[LDA] monoclinic Sn2TiS4TeSe (Cm, #8) (remark: doubtful: it includes the strain energy of another functional's geometry): formation energy = -0.63 eV/atom
[SOGGA] monoclinic RbSc5Te8 (C2/m, #12) (remark: doubtful: it includes the strain energy of another functional's geometry): formation energy = -1.19 eV/atom
[WC] Ba5SrLa2In8 (I4/mmm) (remark: doubtful: it includes the strain energy of another functional's geometry): formation energy = -0.51 eV/atom
[PET-OMat-S (machine-learned potential)] La2AuSb4 (P-4m2): formation energy = -0.82 eV/atom